Computed values

GGA-PBEsol predicts that ZrSi5N8 (R-3m) has a long-wavelength refractive index (mean over directions) of 2.558.